Computed values

Mg₄SnSiO₈ (space group #156), -1% [11̄00] uniaxial strain; r2SCAN meta-GGA; ⟨ε⊥⟩: 0.352 %
Fe₅Co₄Pt (space group #123), +1.2% [001] uniaxial strain; DFT (PBEsol); ⟨ε⊥⟩: -0.492 %
PtAu₅ (space group #189), -1% [11̄00] uniaxial strain; r2SCAN meta-GGA; ⟨ε⊥⟩: 0.371 %
K5PdAgO2 (space group P4/mmm), +2% uniaxial strain along [001]; HSE06 hybrid DFT; ⟨ε⊥⟩: -0.331 %
plutonium(III) oxysulfide (space group #164), +0.8% [0001] uniaxial strain; DFT (PBEsol); ⟨ε⊥⟩: -0.217 %
CaInVF₆ (space group #149), +2% [0001] uniaxial strain; HSE06 hybrid DFT; ⟨ε⊥⟩: -0.357 %
Sr₂Au₂PAs (space group #187), +1.2% [112̄0] uniaxial strain; r2SCAN meta-GGA; ⟨ε⊥⟩: -0.322 %
Cs2ScI5 (space group P4/mmm), -1.5% uniaxial strain along [001]; HSE06 hybrid DFT; ⟨ε⊥⟩: 0.387 %
RbCuMnTe₂ (space group #119), -2.4% [001] uniaxial strain; HSE06 hybrid DFT; ⟨ε⊥⟩: 0.526 %
Cr5Ge3C (space group P63/mcm), -2.4% uniaxial strain along [0001]; DFT (PBEsol); ⟨ε⊥⟩: 0.620 %
WCo₂Ni (space group #123), +1.2% [001] uniaxial strain; r2SCAN meta-GGA; ⟨ε⊥⟩: -0.411 %
Ta₅W₄Mo (space group #123), -3% [110] uniaxial strain; r2SCAN meta-GGA; ⟨ε⊥⟩: 1.143 %